Calculated properties

At the r²SCAN+rVV10 level, MgCdSe2 in P-4m2 shows a specific isochoric heat capacity cv at T = 298 K of 0.318 kJ/(kg K). According to r²SCAN+rVV10, BaS3 in P21212 has a specific isochoric heat capacity cv at T = 298 K of 0.391 kJ/(kg K). At the r2SCAN meta-GGA level, Cu3WO6 in Pa-3 shows a specific isochoric heat capacity cv at T = 298 K of 0.409 kJ/(kg K). At the r²SCAN+rVV10 level, MgCd4S5 in R3m shows a specific isochoric heat capacity cv at T = 298 K of 0.360 kJ/(kg K). According to r2SCAN meta-GGA, PbFCl-type NdSF has a specific isochoric heat capacity cv at T = 298 K of 0.348 kJ/(kg K). At the r2SCAN meta-GGA level, Sr2SnO2Se2 in C2/m shows a specific isochoric heat capacity cv at T = 298 K of 0.324 kJ/(kg K). At the r²SCAN+rVV10 level, Sr3AlP3 in Cmce shows a specific isochoric heat capacity cv at T = 298 K of 0.419 kJ/(kg K). At the r2SCAN meta-GGA level, Sr2Cu3O5 in Cmmm shows a specific isochoric heat capacity cv at T = 298 K of 0.470 kJ/(kg K).